Calculated properties

rev-vdW-DF2 predicts that the band of the O-H stretch of hydrogen-bonded OH bonded to two Al and Hf (the higher in wavenumber of 2 such; one mode per cell) at the reacting site after the step O-HfCl3* + H2O → O-HfCl2(OH)* + HCl (earlier: HfCl4 binds at O-H and loses Cl as HCl) on hydroxylated α-Al2O3(0001), with 15.3 bridging OH per nm² (1.4 nm² cell) (remark: the product may have lower forms) has a mean bond length ⟨r⟩ of the stretching bonds of 0.997 angstrom.

DFT-PBEsol gives the band of the Si-N stretch of NH2 bonded to Si (mixed with the motion of the slab's own bonds; one mode per cell) at the reacting site after the step NH3(g) → NH2* + H* (at the two atoms of one dimer (bare Si and bare Si)) on clean Si(001)-2×1 (2.4 nm² cell) (remark: the product may have lower forms) a mean bond length ⟨r⟩ of the stretching bonds of 1.728 angstrom.

r²SCAN+rVV10 gives the band of the N-H stretch of weakly hydrogen-bonded NH bonded to three Al (one mode per cell) at the reacting site after the step N-H* + SiMe3(NMe2) → N-SiMe3* + HNMe2 on AlN(10-10) with NH2 and H coadsorbed one per site on all first-layer Al and N atoms respectively (cell area 0.9 nm²) (remark: the product may have lower forms) a mean bond length ⟨r⟩ of the stretching bonds of 1.025 angstrom, a Cartesian force constant of the bonded pair projected onto the bond axis of 37.9 eV/Å² and a H-bond contact distance between H and N of 2.50 angstrom.

rev-vdW-DF2 gives the band of the Si-O stretch of OH bonded to Si (mixed with the motion of the slab's own bonds; the higher in wavenumber of 2 such; one mode per cell) at the reacting site after the step O-H* + Mo(NtBu)2(NMe2)2 → O-Mo(NtBu)2(NMe2)* + HNMe2 on α-cristobalite SiO2(101) with a single-silanol density of 4.9 nm⁻² (cell area 1.6 nm²) (remark: the product may have lower forms) a mean bond length ⟨r⟩ of the stretching bonds of 1.631 angstrom.

rev-vdW-DF2 gives the band of the N-C stretch of CH3 bonded to N (mixed with the skeletal bend at Hf bonded to three N and O; N-C stretch of CH2 bonded to C and N; the higher in wavenumber of 2 such; 3 modes per cell) at the reacting site after the step O-H* + Hf(NEtMe)4 → O-Hf(NEtMe)3* + HNEtMe on Ge(100)-2×1 saturated with one OH and one H per dimer (OH groups aligned on one side of the row) (cell area 1.3 nm²) (remark: the product may have lower forms) a mean bond length ⟨r⟩ of the stretching bonds of 1.458 angstrom.

r²SCAN+rVV10 gives the band of the O-H stretch of hydrogen-bonded OH bonded to two Hf (2 modes per cell) at the reacting site before the step O-H* + HfBr4 → O-HfBr3* + HBr on hydroxylated m-HfO2(-111) (2.3 terminal OH and 2.3 μ-OH per nm²) (cell area 1.3 nm²) a mean bond length ⟨r⟩ of the stretching bonds of 0.997 angstrom, a Cartesian force constant of the bonded pair projected onto the bond axis of 34.0 eV/Å² and a H-bond contact distance between H and O of 1.73 angstrom.

DFT-PBEsol predicts that the band of the C-H stretch of CH3 bonded to C (the highest in wavenumber of 3 such; one mode per cell) at the reacting site after the step Hf(NEtMe)4 → Hf(NEtMe)3* + NEtMe* on clean β-Si3N4(0001) slab (cell area 1.5 nm²) (remark: the product may have lower forms) has a mean bond length ⟨r⟩ of the stretching bonds of 1.100 angstrom.

r²SCAN+rVV10 predicts that the band of the Si-Ge stretch of GeH3 bonded to Si (mixed with the motion of the slab's own bonds; 2 modes per cell) at the reacting site after the step Ge2H6(g) → GeH3* + GeH3* (at the two atoms of one dimer (bare Si and bare Si)) on otherwise H-covered Si0.25Ge0.75(001)-2×1 (2.5 nm² cell) (remark: the product may have lower forms) has a mean bond length ⟨r⟩ of the stretching bonds of 2.372 angstrom, a Cartesian force constant of the bonded pair projected onto the bond axis of 8.6 eV/Å² and a participation of the named motion in the band of 53 %.